DFT results

Task: estimate the HSE06 result for orthorhombic MoCo2B4 (Immm, No. 71) (remark: not checked against measurements; this method has a lower state, which isn't used).
Answer: total Fermi surface area, summed over both spins 20.9 Å⁻², vF (Fermi-surface average) 5.97 ×10⁵ m/s and density of states at the Fermi level 0.192 states/(eV atom)

Task: estimate the PBEsol result for alpha-tungsten monoboride (remark: not checked against measurements).
Answer: total Fermi surface area, summed over both spins 29.4 Å⁻², vF (Fermi-surface average) 7.10 ×10⁵ m/s and density of states at the Fermi level 0.293 states/(eV atom)